Calculated properties

| Compound | Space group | Theory | K0 [GPa] |
|---|---|---|---|
| La2Al2Ge | Cmcm | r²SCAN+rVV10 | 69 |